Simulation summary

Task: estimate the OFR2 result for trigonal Sn3TaS8 [P-3m1, #164].
Answer: density of states within about 0.4 eV of the Fermi energy 0.182 states/eV per atom